compound & space group & system & method & remark & result & observed \\
\hline
orthorhombic LiCaAlP2 & Pmmm & - & PET-MAD-S 1.6 (machine-learned potential) & without LO-TO splitting & highest Γ-point phonon frequency 411 cm-1 & - \\
rhombohedral Na2Hf3Cl8 & R-3m & at the lattice parameters of Na2Ti3Cl8 & DFT (PBE) & - & mean nearest-neighbor separation 2.633 Å; average distance from the Hf site to its 6 nearest neighbors 2.614 Å & - \\
GeTiO3 & Amm2 & - & DFT (PBE) & doubtful & average electron effective mass 1.60 mₑ & - \\
orthorhombic GeSc2SeTe3 & Imm2 & - & PET-OMat-S (machine-learned potential) & - & volume per atom 28.2 Å³ per atom & - \\
trigonal Ce2S2Te & P-3m1 & - & SevenNet-0 (machine-learned potential) & - & elastic stiffness constant C44 27.12 GPa; ν_H 0.324; longitudinal sound speed in the polycrystalline material 3.723 km/s; polycrystalline transverse sound velocity 1.898 km/s; Debye temperature (elastic) 206.3 K & - \\
cubic Se & Pm-3m & - & PBE+D3(BJ) & - & D_calc 6.050 g cm⁻³; mean nearest-neighbor separation 2.788 Å; lattice constant a 2.788 Å; shortest interatomic distance involving Se 2.788 Å & Se (phase not stated): density = 4.79 g/cm³ (at STP) \\
orthorhombic Ga2InAsSb2 & Imm2 & - & DFT (PBEsol) & - & D_calc 5.583 g cm⁻³; mean nearest-neighbor separation 2.552 Å; lattice constant a 4.318 Å; b lattice parameter 12.89 Å; c-axis length 6.118 Å; average distance from the In site to its 4 nearest neighbors 2.732 Å & - \\
GeS2-II & - & - & PBE0@PBE & - & computed bandgap energy 4.14 eV & GeS2 (amorphous, glass): optical gap = 3.2 eV (approximate) \\
TiN & - & - & AM05 & - & B_0 303 GPa & bulk modulus = 318 GPa (rock-salt) \\
Mg2TiGeO6 & R3 & -2.4% biaxial strain in the (10-10) plane & PBEsol0 & - & computed lowest direct bandgap 5.691 eV & - \\
Heusler Ni2MgSn & - & - & DFT (PBE) & - & DOS within ~0.2 eV of E_F 0.514 states/eV per atom; Fermi-surface average of v_F 6.397 10⁵ m/s; direction-averaged ω_p 6.319 eV; ρ_0λ averaged over transport directions 8.348 10⁻¹⁶ Ω m² & - \\
rhombohedral ScTiAl2O6 & R3 & - & SevenNet-l3i5 (machine-learned potential) & - & ΔH_f -3.03 eV atom⁻¹ & - \\
ZrSnSSe3 & P3m1 & -1.2% biaxial strain in the (0001) plane & DFT (PBEsol) & - & average electron effective mass 0.41 mₑ & - \\
Bi2AsSb3Se4Te5 & - & 2D sheet & r2SCAN+D4 & doubtful & CBM depth below vacuum 4.29 eV & - \\
parascandolaite (KMgF3) & - & ε_[110] = +3%, uniaxial & GW (G₀W₀@PBE) & - & computed bandgap energy 11.21 eV & - \\
orthorhombic Ni3Ag3Sn2 & Pmm2 & - & MACE-MPA-0 (machine-learned potential) & - & B_0 97 GPa & - \\